Computed values

formula	symmetry	method	E_f [eV per atom]
BaBe2O7Si2	Fmm2, #42	r2SCAN meta-GGA	-3.08
CLi2N2Re2	P6_3/mmc, #194	r2SCAN meta-GGA	-0.31
Fe5O8	F-43m, #216	r2SCAN meta-GGA	-1.46
Mn2O3Zn	P3m1, #156	r2SCAN meta-GGA	-1.81
NaCrF3	Pnma	r2SCAN meta-GGA	-2.81
BrCuSe2	P2_1/c, #14	r²SCAN+rVV10	-0.24
LaGeTe	I4/mmm	DFT (PBE)	-0.96
As4Fe5Mn2	P4mm, #99	r2SCAN meta-GGA	-0.18